compound	symmetry	case	theory	remark	result	experimental value
SnCSi10	Cm	-	PET-MAD-S 1.6 (machine-learned potential)	-	modulus of rigidity (Hill average) 56.72 GPa; Young's modulus E in the Hill approximation 140.9 GPa; largest normal-mode wavenumber at the simulation cell's Brillouin-zone center 664.1 cm⁻¹; mixing energy relative to SnSi₅ and CSi₅ in the Amm2 structure 8.023 meV/atom	-
SiGe5N8	Cc	neutral Ge vacancy (site 5 of 5), 28-atom cell, from the pure elements	GGA-PBE	doubtful: it includes the strain energy of another functional's geometry	formation energy E_f 8.0 eV	-
zinc-blende indium(III) phosphide(110) surface	-	8.2 Å thick film	PBE+D3	-	valence band maximum below the vacuum level 5.1 eV	ionisation energy 5.77 eV (single crystal, (110) face, 1x1 surface)
MgZnTe2	P-4m2	-	r²SCAN	-	theoretical largest energy gap near the Fermi level 2.108 eV; theoretical energy gap between occupied and unoccupied states 2.108 eV	-
CsTlClI(110) surface	P4mm	10.5 Å thick film	GGA-PBE	-	electron affinity 2.1 eV	-
fluorite-type cobalt disilicide(110) surface	Fm-3m	3.8 Å thick film	SevenNet-l3i5 (machine-learned potential)	-	surface formation energy 1.7 J m-2	-
vacancy-ordered double perovskite cesium tin(IV) bromide(111) surface	Fm-3m	6.2 Å thick film	GGA-PBEsol	-	valence band maximum below the vacuum level 6.3 eV	-
SiS₂ (silicon(IV) sulfide)	P4₂/nmc	two-dimensional structure, 2 layers thick	HSE06@PBE	-	electron affinity 3.6 eV	-
HfNbS₄	P-3m1	Ta_Nb, 1-in-4 replacement	optB86b-vdW	-	density of electronic states g(E) within roughly 0.4 eV on either side of the Fermi level 0.339 states/eV per atom	-
HfTi2N3	P-3m1	neutral N vacancy (next to 6 Ti), 24-atom cell	r²SCAN	-	density of electronic states g(E) within roughly 0.4 eV on either side of the Fermi level 0.404 states/eV per atom	-
ordered Ge₀.₆₂₅Si₀.₃₇₅	R3m	neutral Siᵢ, supercell size: 32 atoms, chemical potential limit: Si-rich	GGA-PBEsol	doubtful	formation energy E_f 3.1 eV	-
Mg₂CdZnSO₃	Pm	-	GGA-PBEsol	-	polycrystalline longitudinal sound velocity 5.631 km/s; transverse elastic wave velocity in the polycrystal 2.543 km/s; θD from the mean sound velocity 347.5 K	-